DFT results

Formula	System	Method	Remark	Result
clean TiN(100)	reaction [C4H9S]* + RuCpEt(CO)2 → [C4H9S]Ru(C5H5)Et(CO)* + CO (RuCpEt(CO)2 = dicarbonyl(cyclopentadienyl)(ethyl)ruthenium) at a full inhibitor layer of butanethiol (bound by BuSH → C4H9S* + ½ H2; 5.6 per nm²), surface cell area 1.78 nm²	optB88-vdW//r²SCAN+rVV10	not checked against measurements; from a constrained structure, not a true saddle; the reference layer relaxed to a lower form	ΔE_TS (vs. separated reactants) 4.95 eV
amorphous HfO2 with 6.7 OH per nm²	reaction O-H* + Y(MeCp)3 → O-Y(MeCp)2* + MeCpH (Y(MeCp)3 = tris(methylcyclopentadienyl)yttrium) at a full inhibitor layer of butanethiol (bound by BuSH + OH* → C4H9S* + H2O; 3.3 per nm²), 1.19 nm² cell	r²SCAN+rVV10	not checked against measurements; a surface atom is drawn up, over an unknown barrier; one patch of a glass that a learned potential made; the separated products may be too high	reaction energy between isolated reactants and isolated products 0.27 eV
bare W(110)	reaction [C6H5N]H* + Zr(NMe2)4 → [C6H5N]Zr(NMe2)3* + HNMe2 (Zr(NMe2)4 = tetrakis(dimethylamido)zirconium) at a full inhibitor layer of aniline (bound by aniline → C6H6N* + ½ H2; 2.7 per nm²), 1.48 nm² cell	optB88-vdW//r²SCAN+rVV10	not checked against measurements	ΔE_TS (vs. separated reactants) -0.13 eV; transition-state energy relative to the adsorbed state 1.04 eV; reaction energy from the separated reactants to the adsorbed products -1.12 eV; reaction energy between isolated reactants and isolated products -0.66 eV
clean (111) surface of copper	reaction SiH(NMe2)3 → Si(NMe2)3* + H* (SiH(NMe2)3 = tris(dimethylamino)silane) at a full inhibitor layer of butanethiol (bound by BuSH → C4H9S* + ½ H2; 6.1 per nm²), less one molecule per cell,, cell footprint 1.48 nm², gas pressure set to 10 Pa	transition-state theory on optB88-vdW//r²SCAN+rVV10	not checked against measurements; a surface atom is drawn up, over an unknown barrier; from a constrained structure, not a true saddle; the final products' energy is unknown; with estimated vibrations	log10(r_net / s⁻¹) per site at 150 °C, competing reactions neglected -31.4; log10(r_net / s⁻¹) per site at 250 °C, competing reactions neglected -25.8; log10(r_net / s⁻¹) per site at 350 °C, competing reactions neglected -22.0
clean (0001) surface of ruthenium	reaction [C5H14NSi]* + Cu(hfac)2 → hfac* + [C5H14NSi]Cu(hfac)* (Cu(hfac)2 = bis(hexafluoroacetylacetonato)copper) at a full inhibitor layer of (dimethylamino)trimethylsilane (bound by SiMe3(NMe2) → SiC5H14N* + ½ H2; 1.9 per nm²), cell footprint 1.57 nm², gas pressure set to 10 Pa	transition-state theory on r²SCAN+rVV10	not checked against measurements; from a constrained structure, not a true saddle; the adsorbed precursor is ionized, so this holds only at about one per cell; with estimated vibrations	log10 of the pre-exponential factor for the reaction from the adsorbed state in s⁻¹ at 250 °C 10.6; common logarithm of the forward reaction rate coefficient (per second, from the adsorbed state) at 250 °C 4.4
Ru(0001) surface covered by disordered RuO2 with 3.8 OH/nm² (Ru native-oxide model)	reaction O-H* + HfCpCl3 → O-Hf(C5H5)Cl2* + HCl (HfCpCl3 = trichloro(cyclopentadienyl)hafnium), surface cell area 1.57 nm²	r²SCAN+rVV10	one patch of a glass that a learned potential made; other bonds change too	d_TS(H–Cl) of the bond formed in the reaction 1.33 Å; d_TS(Hf–O) of the bond formed in the reaction 2.14 Å; d_TS(O–H) of the bond cleaved in the reaction 1.79 Å; lower bound on the saddle-point imaginary frequency 276 cm^-1
NH2-terminated α-cristobalite SiO2(101) (4.9 NH2/nm²)	reaction N-H* + MoOCl4 → N-MoOCl3* + HCl, cell footprint 1.63 nm², gas pressure set to 10 Pa	transition-state theory on optB88-vdW//r²SCAN+rVV10	r2SCAN+rVV10 missed its lab check on sticking probabilities; the adsorbed by-product has given its proton to another atom; the slab has a lower form; the surface is metastable, as it has a lower form	log10 of the rate constant of the reverse reaction in s⁻¹ at 250 °C 4.8
adsorbate-free amorphous Al2O3	reaction Ru(tmm)(CO)3 → RuC7H6O3* (in which its C bonds to the surface's O; Ru(tmm)(CO)3 = tricarbonyl(trimethylenemethane)ruthenium), surface cell area 1.11 nm²	optB88-vdW//r²SCAN+rVV10	not checked against measurements; one patch of a glass that a learned potential made	reaction energy from the separated reactants to the adsorbed products -1.04 eV
clean (110) surface of molybdenum	reaction C5H15N2Si* → CH3* + C4H12N2Si* at a full inhibitor layer of tris(dimethylamino)(methyl)silane (bound by SiMe(NMe2)3 → SiC5H15N2* + C2H6N*; 1.3 per nm²), surface cell area 1.54 nm²	r²SCAN+rVV10	this method missed its lab check on layers' densities and losses; the products may lie far above their lowest places	reaction energy excluding product desorption 0.32 eV
amorphous Si3N4 with 4.3 NH2 and 4.3 NH per nm²	reaction N-H* + CCTBA → N-Co2(CO)6(C6H10·H)* (with further changes of bonds; CCTBA = dicobalt hexacarbonyl tert-butylacetylene), 1.16 nm² cell, gas at 10 Pa	transition-state theory on optB88-vdW//r²SCAN+rVV10	r2SCAN+rVV10 missed its lab check on sticking probabilities; a higher saddle may lie on the way; a lower path may exist; a lower, reacted state exists; its edge-sharing tetrahedra may be unusually reactive; one patch of a glass that a learned potential made; other bonds change too; the product can fall back, so it assumes a further step that takes 1 s; the slab has a lower form; with estimated vibrations	log10(r_net / s⁻¹) per site at 150 °C, competing reactions neglected -13.6; log10(r_net / s⁻¹) per site at 250 °C, competing reactions neglected -11.1; log10(r_net / s⁻¹) per site at 350 °C, competing reactions neglected -10.5; log10(r_net / s⁻¹) per site at 450 °C, competing reactions neglected -10.9